Calculations on ordered Hf$_{0.75}$Ti$_{0.25}$S$_{1.5}$Se$_{0.5}$ (#8) with HSE06+D3 yield a calculated smallest direct gap of 1.196 eV. With r2SCAN, we obtain for neutral antisite yttrium on the indium sublattice in InSc$_{2}$Y$_{3}$N$_{6}$ (#99) (48-atom cell, from the pure elements) a formation energy of -4.14 eV. Calculations on a neutral vacant gold site (site 3 of 3) in ordered SrAu$_{2}$In$_{0.5}$Ga$_{1.5}$ (#115) (30-atom cell, from the pure elements) with r2SCAN yield a formation energy of 1.48 eV. Calculations on a neutral vacant sulfur site (3-fold site) in a sheet of Sb$_{2}$STe$_{2}$ (40-atom cell) with TASK (remark: doubtful: the cells may differ in a second way, such as a distortion that only some of them made, so their differences needn't come from the stated change) yield an electron affinity of 3.79 eV. With HSE06, we obtain for a neutral B vacancy in LaOs2B2 (Fddd) (30-atom cell) a density of states within about 0.4 eV of the Fermi level of 0.318 states/eV per atom. Calculations on HfTa2NbC4 (R3m) with PBEsol yield a lowest optical phonon at the zone centre (negative if imaginary) of 103.2 cm⁻¹. With HISS, we obtain for the (110) surface of AlIrMnNb (#216) (10.7 Å film) a largest spin moment on one atom of 4.341 μB. With WC, we obtain for the (11$\bar{2}$0) surface of NiPdCo$_{4}$ (#187) (7.6 Å film) a density of states within about 0.2 eV of the Fermi level of 1.062 states/eV per atom, a spin polarisation near the Fermi level of -75.30 % and a largest spin moment on one atom of 1.955 μB. Calculations on a thin film exposing the (10$\bar{1}$0) face of CuHf$_{6}$Te$_{2}$ (about 13 Å thick (on the ordered crystal's own axes), with Ti for the outermost Hf) with r2SCAN (remark: doubtful: the cells may be in different spin or electronic states, so their differences needn't come from the stated change) yield a density of states within about 0.2 eV of the Fermi level of 0.612 states/eV per atom. With HSEsol, we obtain for LaPt2PdSi2 (P-3m1) a calculated band gap of 0.00 eV. With PET-OMAD-S (machine-learned potential), we obtain for a neutral vacant indium site (site 4 of 4) in In$_{7}$P$_{3}$As$_{4}$ (#44) (28-atom cell, from the pure elements) a formation energy of 3.56 eV. Calculations on the (100) surface of perovskite RuYO$_{3}$ (11.6 Å film) with vdW-DF-C09 yield a net magnetic moment of 0.05 μB per atom. With rVV10, we obtain for a 2D sheet of ReNb$_{3}$Se$_{8}$ (#8) (1 layer) a formation energy of -0.60 eV per atom. With HSE06, we obtain for the (0001) surface of In2Se (P63/mmc) (5.6 Å film) (remark: doubtful: this k-mesh is coarse for a metal) an electron affinity of 3.36 eV. With r²SCAN+rVV10, we obtain for the (0001) surface of Mg6Ir2Ag (P-3m1) (8.5 Å film) a density of states within about 0.2 eV of the Fermi level of 0.307 states/eV per atom. With MACE-MPA-0 (machine-learned potential), we obtain for BiSr$_{3}$S$_{4}$ (#139) a volume of 27.0 Å³ per atom. Calculations on bromine replacing selenium (site 3 of 3) in ordered GaSe$_{0.75}$S$_{0.25}$ (#26) (1 in 12) with HSE06+D3(BJ) yield a calculated widest gap near the Fermi level of 1.101 eV and a calculated gap between filled and empty levels of 0.000 eV. With r²SCAN+D3(BJ), we obtain for neutral antisite selenium on the platinum sublattice (site 2 of 5) in PtSeTe (#156) (45-atom cell, from the pure elements) a formation energy of 1.73 eV. Calculations on a thin film exposing the (110) face of GaAuZr (about 13 Å thick, with Al for the outermost Ga) with r2SCAN yield a work function of 4.03 eV. With r2SCAN, we obtain for a neutral vacant aluminum site (next to 1 As and 3 P) in ordered In$_{0.5}$Al$_{0.5}$P$_{0.75}$As$_{0.25}$ (#156) (32-atom cell, from the pure elements) a formation energy of 4.88 eV. With HSE06, we obtain for a neutral Sr vacancy (site 1 of 2) in BaSr3S4 (P4/mmm) (32-atom cell, from the pure elements) (remark: doubtful: it includes the strain energy of another functional's geometry) a formation energy of 8.53 eV. Calculations on Nb4GeC2Sb (P-6m2) with r2SCAN yield a density of states within about 0.4 eV of the Fermi level of 0.437 states/eV per atom. With r2SCAN, we obtain for a 2D sheet of ordered BiSbSe$_{1.5}$Te$_{1.5}$ an electron affinity of 4.89 eV. Calculations on a neutral Ir vacancy (site 1 of 2) in MnIr3 (I4/mmm) (32-atom cell, Mn-rich) with r2SCAN yield a formation energy of 1.88 eV.